Calculations on the (010) surface of ordered Cd0.8Zn0.2S0.6Se0.4 (space group Cm) (4.1 Å film) with vdW-DF-cx yield an electron affinity of 3.6 eV. Calculations on CdMgZn4O6 (space group Cm) with HSE06@PBE yield a calculated energy band gap of 2.4 eV. Calculations on Cd6HgTe7 (space group R3m) with DFT-LDA yield a calculated energy gap between occupied and unoccupied states of 0.102 eV. With OFR2, we obtain for a gold dopant on a platinum site (AuPt) in filled skutterudite ThPt4Ge12 (1 in 8) (remark: doubtful: it includes the strain energy of another functional's geometry) an energy of substitution of 1.0 eV.